| Formula | Symmetry | Case | Functional | Remark | Seebeck coefficient at 300 K (doping 1e+18 per cm³) [μV/K] | Seebeck coefficient at 300 K (doping 1e+19 per cm³) [μV/K] | Seebeck coefficient at 300 K (doping 1e+20 per cm³) [μV/K] | Seebeck coefficient at 300 K (doping 1e+21 per cm³) [μV/K] |
|---|---|---|---|---|---|---|---|---|
| tetragonal LaBiO2Te | I4mm | holes | r2SCAN + spin-orbit coupling | The undoped crystal's own electrons and holes change the coefficient by 10 μV/K or more up to 10¹⁸ per cm³ at 600 K and up to 10¹⁹ at 900 K, and the second set's often at heavier doping and lower temperature too. Those values hang on the gap, and on giving electrons and holes the same relaxation time. r2SCAN usually makes a gap too narrow. HSE06 gives these bands a gap of 1.01 eV | 665 | 468 | 281 | 107 |
| CsK2Sb | Fm-3m | electrons | r2SCAN + spin-orbit coupling | - | -472 | -278 | -112 | -29 |